Calculated properties

Bi3NbO7 [C2221], interstitial Li; the study of a defect (r2SCAN, against HSE06's band edges, with one trapped carrier's self-interaction removed); E_form (mid-gap Fermi level, growth conditions favoring the defect) 0.55 eV; interstitial E_f at E_F = E_g/2 (elemental chemical potential) -1.94 eV
zinc-blende aluminium phosphide, Li_Al defect; the study of a defect (r2SCAN, against HSE06's band edges, with one trapped carrier's self-interaction removed); E_form (mid-gap Fermi level, growth conditions favoring the defect) 2.30 eV
MgCd2Te3 [Cc], interstitial Cu; the study of a defect (r2SCAN+rVV10, against HSE06's band edges); E_form (mid-gap Fermi level, growth conditions favoring the defect) 1.09 eV; interstitial E_f at E_F = E_g/2 (elemental chemical potential) 1.09 eV
monoclinic La1 P7 [P21/c, monoclinic], Ba_La defect; the study of a defect (r2SCAN, against HSE06's band edges); E_form (mid-gap Fermi level, growth conditions favoring the defect) 0.85 eV